First-principles data

Formula, Symmetry, System, Method, Remark, Result
tungsten oxide (WO3), P21/c, Gd(W), r²SCAN, -, non-4f unpaired-electron count for net charge -2 1; non-4f unpaired-electron count for net charge -3 0.0
lead zirconium oxide (PbZrO3), Pbam, Gd(Zr), r²SCAN, -, non-4f unpaired-electron count for net charge 0 1; non-4f unpaired-electron count for net charge -1 0.0
dysprosium oxide (Dy2O3), Ia-3, "Zr(Dy), 8a site, CN = 6 (O), d_avg = 2.28 Å", r²SCAN, -, non-4f unpaired-electron count for net charge +1 0.0; non-4f unpaired-electron count for net charge 0 1
h-BN, P63/mmc, Gd(B), r2SCAN+rVV10, -, non-4f unpaired-electron count for net charge +1 1; non-4f unpaired-electron count for net charge 0 0.0; non-4f unpaired-electron count for net charge -1 1
diamond cubic Si, Fd-3m, Gd on Si's site, r²SCAN, -, non-4f unpaired-electron count for net charge +1 0.0; non-4f unpaired-electron count for net charge 0 1; non-4f unpaired-electron count for net charge -1 0.0
beta-SiC, -, Gd(Si), r²SCAN, the spin is unsure, non-4f unpaired-electron count for net charge 0 1; non-4f unpaired-electron count for net charge -1 0.0
rock-salt MgO, -, Gd(Mg), r²SCAN, -, non-4f unpaired-electron count for net charge +1 0.0; non-4f unpaired-electron count for net charge 0 1
molybdenite (MoS2), P63/mmc, Gd(Mo), r2SCAN+rVV10, the spin is unsure, non-4f unpaired-electron count for net charge 0 1; non-4f unpaired-electron count for net charge -2 1; non-4f unpaired-electron count for net charge -3 0.0
α-Ga2O3, R-3c, Gd on Ga's site, r²SCAN, -, non-4f unpaired-electron count for net charge +1 1; non-4f unpaired-electron count for net charge 0 0.0